Computed values

- BaMgAl3 (I-4m2): PBEsol resistivity times mean free path, ρλ (in the basal plane) 19.06 10⁻¹⁶ Ω m², resistivity times mean free path, ρλ (along c) 30.04 10⁻¹⁶ Ω m², Poisson's ratio (Hill average) 0.204, longitudinal speed of sound in a polycrystal 5.401 km/s, transverse speed of sound in a polycrystal 3.292 km/s, elastic Debye temperature 373.0 K
- YScAuAg (P4mm): r2SCAN resistivity times mean free path, ρλ (in the basal plane) 11.05 10⁻¹⁶ Ω m², resistivity times mean free path, ρλ (along c) 17.43 10⁻¹⁶ Ω m²